Computed values

At the rev-vdW-DF2 level, an ordered monolayer of the thiol C11H25NS (R-SH → RS* + H*, R = 11-aminoundecyl, H* on a surface anion) on bare α-Al2O3(0001) (3.41 molecules per nm², 2 per cell) (remark: this kind of calculation missed its lab check; such changes were mostly too negative) shows a change in work function on coating (the step in the vacuum level, with no band bending) of 1.31 eV.